First-principles data

Formula; Space group; Case; Method; Remark; Surface energy [J/m2]
monoclinic Bi3O5(111) slab; C2/m, #12; -; r2SCAN; perhaps lowered by a distortion; 0.37
dimorphite (tetraarsenic trisulfide); -; (211) surface plane; r²SCAN+rVV10; -; 0.17